Simulation summary

compound & symmetry & functional & result \\
\hline
C$_{16}$H$_{10}$F$_{6}$N$_{2}$O$_{2}$Pd & P$\bar{1}$, triclinic & r2SCAN+rVV10 & nearest neighbours (H–C) 1.08 Å; nearest neighbours (C–O) 1.29 Å; nearest neighbours (C–F) 1.34 Å; nearest neighbours (N–C) 1.35 Å; nearest neighbours (Pd–O) 1.99 Å \\
C$_{9}$H$_{13}$ClN$_{2}$O$_{5}$ & P$\bar{1}$, triclinic & r2SCAN+rVV10 & nearest neighbours (H–N) 1.02 Å; nearest neighbours (C–H) 1.08 Å; nearest neighbours (C–O) 1.24 Å; nearest neighbours (C–C) 1.38 Å; nearest neighbours (O–Cl) 1.44 Å \\
NaLuRuH$_{6}$ & F$\bar{4}$3m, cubic & DFT-r2SCAN & nearest neighbours (Ru–H) 1.69 Å; nearest neighbours (Lu–H) 2.43 Å; nearest neighbours (Na–H) 2.43 Å \\
V4Mn5Si & P4/mmm & DFT-r2SCAN & nearest neighbours (Mn–Si) 2.51 Å; nearest neighbours (V–Mn) 2.54 Å \\